{"compound": "parallel bilayer of trigonal prismatic WSe2 with metal over metal and anion over anion", "system": "atomic planes listed from the bottom, A/B/C for anions and a/b/c for cations", "method": "HSE06-D3(BJ) on r²SCAN+rVV10 geometries", "remark": "not checked against measurements; sensitive to the layer spacing, which this method didn't relax", "total energy referenced to the AbA BcB-stacked structure [meV per unit cell]": 140.48}
{"compound": "bilayer of WSSe (Se-W-S from the bottom) on MoSSe (Se-Mo-S from the bottom) in AbA CaC stacking", "system": "registry given bottom first, anions in caps, strained to a shared lattice constant a", "method": "LDA", "remark": "not checked against measurements", "total energy referenced to the AbA BcB-stacked structure [meV per unit cell]": -12.02, "vdW gap d_vdW (atomic plane to atomic plane) [Å]": 2.938, "dipole potential step (upper vacuum relative to lower vacuum) [mV]": -1178.2, "interlayer shear mode (SM) frequency for rigid layers [cm-1]": 22.2, "layer-breathing mode (LBM) frequency for rigid layers [cm-1]": 31.6}
{"compound": "a parallel bilayer of MoSe2 in AbA AbA stacking", "system": "at +2% biaxial strain, sites lettered from the bottom, anions in capitals", "method": "r²SCAN+rVV10", "remark": "not checked against measurements", "total energy referenced to the AbA BcB-stacked structure [meV per unit cell]": 77.60, "vdW gap d_vdW (atomic plane to atomic plane) [Å]": 3.870}
{"compound": "a bilayer of H-WSTe (Te-W-S from the bottom) on WSe2 midway between AbA BcB and AbA CaC stacking", "system": "sites lettered from the bottom, anions in capitals, strained to a common lattice", "method": "RPA@PBEsol on r²SCAN+rVV10 geometries", "remark": "not checked against measurements; sensitive to the layer spacing, which this method didn't relax", "total energy referenced to the AbA BcB-stacked structure [meV per unit cell]": 9.07}
{"compound": "bilayer of WSSe (S-W-Se from the bottom) on MoSe2 with its upper layer shifted 5/6 of the cell's long diagonal from AbA AbA stacking", "system": "sites lettered from the bottom, anions in capitals, strained to a common lattice, AbA BcB is at 1/3", "method": "r²SCAN+rVV10", "remark": "not checked against measurements", "total energy referenced to the AbA BcB-stacked structure [meV per unit cell]": 47.34, "vdW gap d_vdW (atomic plane to atomic plane) [Å]": 3.532, "dipole potential step (upper vacuum relative to lower vacuum) [mV]": 682.4}